First-principles data

optB86b-vdW predicts that zircon-type EuVO4 has an energy of formation of -2.90 eV/atom.